Calculated properties

Calculations on the reaction O-GaCl2* + Sb(SiMe3)3 → O-GaCl(Sb(SiMe3)2)* + SiMe3Cl (ligand swap with a co-reactant; following O-H* + GaCl3 → O-GaCl2* + HCl; the grafted Ga is bonded to one O and one OH of the surface) on α-cristobalite SiO2(101) with 4.9 single silanols per nm² (1.63 nm² cell) with rev-vdW-DF2//r2SCAN+rVV10 (remark: not checked against measurements) yield an activation barrier relative to the adsorbed state of 1.18 eV, an apparent barrier referenced to separated reactants of -0.19 eV and an activation energy of the reverse reaction starting from the adsorbed products of 1.06 eV. With rev-vdW-DF2//r2SCAN+rVV10, we obtain for the ligand transfer F* + SiH4 → H* + SiH3F, which hands H to a top Zn atom (originally bonded to 4 F and 1 O) on fluorine-passivated wurtzite ZnO(101̄0) with 11.9 fluorine atoms per nm² (lateral cell area of 1.34 nm²) (remark: r2SCAN+rVV10 missed its lab check on barriers; the surface is metastable, as it has a lower form) an activation barrier relative to the adsorbed state of 0.66 eV, an energy of the TS referenced to the separated reactants of 0.43 eV, an E_a,rev (from the adsorbed products) of 0.76 eV and a maximum energy climb along the path through desorption, from any state to a later one of 0.66 eV. With RPBE//r2SCAN+rVV10, we obtain for the reaction BCl2* + H* → BCl* + HCl(g) (elimination from an adsorbed fragment; the group's Cl leaves with the other site's H, and its B atom bonds to that site) at neighbouring atoms of two dimers in one row (Ge-BCl2 and Ge-H) on otherwise H-terminated Ge(001)-(2×1) (2.56 nm² slab cell) (remark: not checked against measurements; a higher saddle may lie on the way) an activation energy barrier (E_a) of 2.44 eV and an activation energy of the reverse reaction starting from the adsorbed products of 0.59 eV. Calculations on the reaction O-H* + SiH2(NEt2)2 → O-SiH2(NEt2)* + HNEt2 (first ligand exchange) on hydroxylated (1̄11) surface of monoclinic HfO₂, bearing 2.3 terminal and 2.3 bridging OH groups per square nanometre (1.31 nm² slab cell) with r2SCAN+rVV10 (remark: this method missed its lab check on barriers; a barrierless path may exist; a higher saddle may lie on the way; a lower path may exist; the reference surface relaxed to a lower form) yield an activation barrier relative to the adsorbed state of 0.40 eV and an apparent barrier referenced to separated reactants of -0.91 eV. Calculations on the reaction SbH3(g) → SbH2* + H* (dissociative adsorption) at the two atoms of the upper terrace's last dimer (bare Si and bare Si) on otherwise H-terminated Si(001)-(2×1) with rebonded SB steps (4.73 nm² slab cell) with HSE06-D3(BJ)//r2SCAN+rVV10 with a ωB97M-V cluster correction (remark: r2SCAN+rVV10 missed its lab check on barriers; a barrierless path may exist; a lower path may exist) yield an activation barrier relative to the adsorbed state of 0.18 eV, an apparent barrier referenced to separated reactants of -0.18 eV, a barrier for the reverse reaction of 2.58 eV and a max(E_j − E_i) over all states i and later states j of the reaction path of 0.18 eV. With rev-vdW-DF2//r2SCAN+rVV10, we obtain for the etch step COF2(g) → COF (on 1 Mg and 1 O) + F (on 2 Mg), with the surface's Mg-O parted (COF2 breaking its C-F bond) on bare MgO(100) (1.41 nm² cell) (remark: not checked against measurements; a lower path may exist; the path starts from an adduct; the saddle covers only a later part of the step; the saddle may be that of another motion) a ΔE‡ relative to the initial state of the path of 0.63 eV and a ΔE‡ measured from the separated reactants of -0.64 eV. With r2SCAN+rVV10, we obtain for the ligand transfer F* + BBr3 → Br* + BFBr2, which hands Br to a top Al atom (originally bonded to 4 F and 2 O) on amorphous AlOF (lateral cell area of 1.39 nm²) (remark: this method missed its lab check on barriers; a lower path may exist; one site of one small amorphous model; the saddle may be that of another motion; the starting site has a lower form) an activation barrier relative to the adsorbed state of 0.96 eV, an energy of the TS referenced to the separated reactants of 0.29 eV and an E_a,rev (from the adsorbed products) of 0.31 eV. Calculations on the reaction O-H* + SiH3(NiPr2) → O-SiH3* + HNiPr2 (first ligand exchange) on TiN(111), with a full layer of O in the places of the next N, and H on one O in three (0.93 nm² slab cell) with rev-vdW-DF2//r2SCAN+rVV10 (remark: r2SCAN+rVV10 missed its lab check on barriers) yield an activation barrier relative to the adsorbed state of 0.45 eV, an apparent barrier referenced to separated reactants of -0.43 eV, a reverse activation energy from an intermediate of 0.72 eV and an overall barrier height, largest energy difference between any state and a later, higher one, counting desorption of 0.52 eV. Calculations on the reaction Si-N + HCl → Si-Cl + H-N of one molecule with one Si-N bond in amorphous Si4O5N2 (at the bond with the lowest transition state found) with PBE0-D3(BJ) on r2SCAN+rVV10 geometries (remark: barely checked against measurements; a learned potential made the glass; probably about 0.2 eV too low, to judge by coupled cluster on molecules; the attacked bond doesn't fully break) yield a transition-state energy above the molecule's lowest state beside the bond of 0.06 eV. With HSE06-D3(BJ)//r2SCAN+rVV10, we obtain for the reaction H2O(g) + CH3* → OH* + CH4(g) (exchange with a surface group; the molecule's H atom bonds to the surface group's C atom, and the rest of the molecule stays on the surface) at a surface In atom on H-precovered InN(0001), reaction site excepted (3/4 ML H, with an H-terminated In neighbour, 1.30 nm² supercell) (remark: not checked against measurements) an activation barrier relative to the adsorbed state of 0.84 eV, an apparent barrier referenced to separated reactants of -0.24 eV and an activation energy of the reverse reaction starting from the adsorbed products of 0.58 eV. With rev-vdW-DF2//r2SCAN+rVV10, we obtain for the etch step (*C)3CH + CH3(g) → (*C)3C• + CH4(g) (CH3• taking H) on diamond(111) surface with a full monolayer of H, one per top C atom (periodic slab with a lateral area of 0.88 nm²) (remark: r2SCAN+rVV10 missed its lab check on barriers; semilocal DFT tends to lower or remove radicals' barriers) an activation barrier relative to the adsorbed reactants of 0.23 eV, a ΔE‡ measured from the separated reactants of 0.10 eV and a reverse barrier height measured from the adsorbed product state of 0.58 eV. With rev-vdW-DF2 on r2SCAN+rVV10 geometries, we obtain for the reaction Sn-O + H2 → Sn-H + H-O of one molecule with one Sn-O bond in a-SnO₂ (at the bond giving the lowest saddle point located) (remark: barely checked against measurements; a learned potential made the glass; probably about 0.2 eV too low, to judge by coupled cluster on molecules; the search is unsure in glasses with a metal; reducing the cations instead may be far more favourable; the attacked bond doesn't fully break; the H passes by way of another atom) a transition-state energy above the molecule's lowest state beside the bond of 0.14 eV.